yttrium arsenate (P21/c)
functional: r2SCAN meta-GGA
field gradient Vzz (Y): 7.86 ×10²¹ V/m²
field gradient's asymmetry (Y): 0.27
field gradient Vzz (As): -3.84 ×10²¹ V/m²
field gradient's asymmetry (As): 0.88
quadrupole coupling size (As): 28.9 MHz
highest NQR line (As): 16.2 MHz

CsAgBrF (P63mc)
functional: r2SCAN+rVV10
field gradient Vzz (Cs): 6.52 ×10²¹ V/m²
field gradient's asymmetry (Cs): 0.00
quadrupole coupling size (Cs): 0.541 MHz
highest NQR line (Cs): 0.116 MHz
field gradient Vzz (Ag): -3.36 ×10²¹ V/m²
field gradient's asymmetry (Ag): 0.00

Sr2MgPd4In3 (P-4m2)
functional: r2SCAN meta-GGA
field gradient Vzz (Sr): -0.44 ×10²¹ V/m²
field gradient's asymmetry (Sr): 0.32
quadrupole coupling size (Sr): 3.27 MHz
highest NQR line (Sr): 0.540 MHz
field gradient Vzz (Mg): 1.15 ×10²¹ V/m²
field gradient's asymmetry (Mg): 0.00

CeIrH6 (R-3m)
functional: r2SCAN meta-GGA
field gradient Vzz (H): 1.20 ×10²¹ V/m²
field gradient's asymmetry (H): 0.27
quadrupole coupling size (H): 0.083 MHz
highest NQR line (H): 0.068 MHz

Mo3AlB4 (Pmmm)
functional: r2SCAN meta-GGA
field gradient Vzz (Al): -0.23 ×10²¹ V/m²
field gradient's asymmetry (Al): 0.54
quadrupole coupling size (Al): 0.804 MHz
highest NQR line (Al): 0.229 MHz

LaSn (Cmcm)
functional: r2SCAN meta-GGA
field gradient Vzz (La): 3.05 ×10²¹ V/m²
field gradient's asymmetry (La): 0.91
quadrupole coupling size (La): 15.2 MHz
highest NQR line (La): 2.97 MHz
field gradient Vzz (Sn): -15.3 ×10²¹ V/m²
field gradient's asymmetry (Sn): 0.18

YRh2Ge (P63/mmc)
functional: r2SCAN meta-GGA
field gradient Vzz (Rh): 4.91 ×10²¹ V/m²
field gradient's asymmetry (Rh): 0.94

Na2MnCl5 (Cmcm)
functional: r2SCAN+U+rVV10
field gradient Vzz (Na): 0.73 ×10²¹ V/m²
field gradient's asymmetry (Na): 0.84
quadrupole coupling size (Na): 1.84 MHz
highest NQR line (Na): 1.02 MHz
field gradient Vzz (Mn): -0.39 ×10²¹ V/m²
field gradient's asymmetry (Mn): 0.10

Sr4Ga(CN2)N3 (P21/c)
functional: r2SCAN meta-GGA
field gradient Vzz (Ga): 21.5 ×10²¹ V/m²
field gradient's asymmetry (Ga): 0.13
quadrupole coupling size (Ga): 89.0 MHz
highest NQR line (Ga): 44.6 MHz
field gradient Vzz (C): -3.88 ×10²¹ V/m²
field gradient's asymmetry (C): 0.04

TaRh2Au (P4/mmm)
functional: r2SCAN meta-GGA
field gradient Vzz (Ta): -3.49 ×10²¹ V/m²
field gradient's asymmetry (Ta): 0.00
quadrupole coupling size (Ta): 268 MHz
highest NQR line (Ta): 57.4 MHz
field gradient Vzz (Rh): -5.99 ×10²¹ V/m²
field gradient's asymmetry (Rh): 0.68

Ba3Mn2HfO9 (P63/mmc)
functional: r2SCAN+U
field gradient Vzz (Mn): -0.69 ×10²¹ V/m²
field gradient's asymmetry (Mn): 0.00
quadrupole coupling size (Mn): 5.52 MHz
highest NQR line (Mn): 1.66 MHz
field gradient Vzz (Hf): 4.31 ×10²¹ V/m²
field gradient's asymmetry (Hf): 0.00

AgInGeS4 (I-4)
functional: r2SCAN meta-GGA
field gradient Vzz (Ge): -0.73 ×10²¹ V/m²
field gradient's asymmetry (Ge): 0.00
quadrupole coupling size (Ge): 3.48 MHz
highest NQR line (Ge): 0.581 MHz
field gradient Vzz (S): 12.2 ×10²¹ V/m²
field gradient's asymmetry (S): 0.93

BaCeCrN4 (P21/m)
functional: r2SCAN meta-GGA
field gradient Vzz (Ba): -7.76 ×10²¹ V/m²
field gradient's asymmetry (Ba): 0.81
quadrupole coupling size (Ba): 44.3 MHz
highest NQR line (Ba): 24.4 MHz
field gradient Vzz (Ce): 14.9 ×10²¹ V/m²
field gradient's asymmetry (Ce): 0.51

Y3ScAu2 (Pmc21)
functional: r2SCAN meta-GGA
field gradient Vzz (Sc): -1.85 ×10²¹ V/m²
field gradient's asymmetry (Sc): 0.06
quadrupole coupling size (Sc): 9.82 MHz
highest NQR line (Sc): 2.10 MHz

Rb3AuPo (P63/m)
functional: r2SCAN+rVV10
field gradient Vzz (Rb): -2.72 ×10²¹ V/m²
field gradient's asymmetry (Rb): 0.37
quadrupole coupling size (Rb): 8.77 MHz
highest NQR line (Rb): 4.48 MHz
field gradient Vzz (Po): -11.1 ×10²¹ V/m²
field gradient's asymmetry (Po): 0.00

NbMo2 (Fmmm)
functional: r2SCAN meta-GGA
field gradient Vzz (Nb): 3.33 ×10²¹ V/m²
field gradient's asymmetry (Nb): 0.20
quadrupole coupling size (Nb): 25.8 MHz
highest NQR line (Nb): 4.28 MHz
field gradient Vzz (Mo): -1.21 ×10²¹ V/m²
field gradient's asymmetry (Mo): 0.32